Computed values

compound & symmetry & system & functional & remark & result & measured \\
\hline
AlB2P2As & I-4m2 & +1.5% biaxial strain in the (100) plane & PET-OMat-S (machine-learned potential) & - & isotropic average of the lattice thermal conductivity tensor at 300 K 105.3 W/(m·K); phonon thermal conductivity perpendicular to the c-axis at 300 K 125.7 W/(m·K); direction-averaged lattice contribution to the thermal conductivity at 300 K with every element isotopically pure 107.2 W/(m·K) & - \\
GaAlAs$_2$ & P3m1, #156 & - & optPBE-vdW & - & volume per atom 23.9 Å^3/atom & - \\
LiSrP & P-6m2 & +2.4% biaxial strain in the (11-20) plane & sX-LDA & - & lowest zone-centre optic mode frequency (negative when imaginary) 123.0 cm⁻¹ & - \\
Ga$_2$AlBAs$_4$ & R3m, #160 & - & GFN1-xTB (tight binding) & - & B$_0$ 75 GPa & - \\
BeCd$_3$S$_2$Se$_2$ & R3m, #160 & - & DFT (r2SCAN) & - & a 4.063 Å; lattice parameter c 40.49 Å; mass density 4.891 g/cc; mean NN distance 2.417 Å; min. Cd–1NN distance 2.515 Å; longest Cd bond length in the first coordination shell 2.627 Å & - \\
FeCo$_4$ & R-3m, #166 & using the IrCo$_4$ cell parameters & DFT-PBEsol & - & lowest zone-centre optic mode frequency (negative when imaginary) 64.85 cm⁻¹ & - \\
TiAg2Sb & P4/mmm & on the lattice of TiCu2Sb & HISS & - & near-Fermi-level density of states (DOS, window half-width ≈ 0.2 eV) 0.323 states/eV per atom; average Fermi velocity 6.046 10⁵ m/s & - \\
Ga$_3$PAsSb & Imm2, #44 & - & DFT-PBEsol & - & volume per atom 23.6 Å^3/atom & - \\
Mg$_2$SeS & P-4m2, #115 & 2/2 SL & DFT (r2SCAN) & - & isotropic average of the lattice thermal conductivity tensor at 300 K 15.89 W/(m·K); phonon thermal conductivity perpendicular to the c-axis at 300 K 18.21 W/(m·K); c-axis lattice thermal conductivity at 300 K 11.24 W/(m·K); direction-averaged lattice contribution to the thermal conductivity at 300 K with every element isotopically pure 16.86 W/(m·K) & - \\
CsRbLi2Te2 & P4mm & - & SevenNet-l3i5 (machine-learned potential) & without LO-TO splitting & ω$_{max}$(Γ) 257 cm⁻¹ & - \\
Be$_2$AgGaSe$_4$ & I-42m, #121 & - & v2-sregTM & - & reciprocal of the direction-averaged inverse hole effective mass 0.385 m_e & - \\
HfSnO$_4$ & Cmmm, #65 & - & DFT (LDA) & - & theoretical band-gap energy 2.26 eV & - \\
W$_2$V$_2$Si$_3$Ge & Pm, #6 & - & mBEEF & - & near-Fermi-level density of states (DOS, window half-width ≈ 0.2 eV) 0.577 states/eV per atom & - \\
PtCoO$_2$ delafossite & - & +0.75% [0001]/[11-20] shear strain & DFT-PBEsol & - & electron-phonon coupling constant λ 0.075; electron mean free path at 300 K 55.95 nm & - \\
MgZn$_2$SeTe$_2$ & P3m1, #156 & uniaxial [0001] strain of +3.6%, laterally clamped & MS-PBEl & - & E(ε) − E(0) 8.083 meV per atom; tension-positive uniaxial stress 2.555 GPa & - \\
SrCuSi & P63/mmc & - & DFT-PBEsol & without LO-TO splitting & ω$_{max}$(Γ) 313 cm⁻¹ & - \\
Ca$_2$CuO$_2$F$_2$ & I4/mmm, #139 & - & vdW-DF2 & without LO-TO splitting & ω$_{max}$(Γ) 630 cm⁻¹ & - \\
TiTa$_2$Mo$_5$ & I4/mmm, #139 & - & DFT (r2SCAN) & - & mass density 11.44 g/cc; mean NN distance 2.757 Å; a 6.366 Å; lattice parameter c 6.371 Å; average nearest-neighbor distance at the 8-coordinate Mo site 2.757 Å & - \\
Al$_5$P$_3$AsSb & R3m, #160 & - & DFT-PBEsol & doubtful & isotropic average of the lattice thermal conductivity tensor at 300 K 22.26 W/(m·K); c-axis lattice thermal conductivity at 300 K 8.882 W/(m·K); direction-averaged lattice contribution to the thermal conductivity at 300 K with every element isotopically pure 22.36 W/(m·K) & - \\
Mg$_4$STe$_3$ & Amm2, #38 & - & DFT-PBEsol & - & lowest zone-centre optic mode frequency (negative when imaginary) 37.09 cm⁻¹; ⟨ε$_∞$⟩ 5.384; n$_{avg}$ (long-wavelength limit, mean over directions) 2.320 & - \\
L12-ordered Fe$_3$Pt & - & +2.4% isotropic strain within the (110) plane & r2SCAN+rVV10 & - & total magnetic moment per atom 2.33 μB/atom & unstrained Fe3Pt (Cu3Au (L1_2) type, ordered, Pm-3m): saturation moment per atom = 2.2 μB (extrapolated to 0 K, magnetization) \\
Cu$_2$ZnSiSeSTe$_2$ & Cm, #8 & - & M11 & - & theoretical band-gap energy 5.44 eV & - \\
BeAg2SnTe2Se2 & C2 & - & DFT-PBEsol & doubtful: the gap is so narrow that the bands may be inverted & reciprocal of the direction-averaged inverse hole effective mass 0.095 m_e & - \\
Pt$_5$Mg & P4/mmm, #123 & using the Pt$_5$Ag cell parameters & hybrid DFT (HSE06) & - & near-Fermi-level density of states (DOS, window half-width ≈ 0.2 eV) 0.839 states/eV per atom & - \\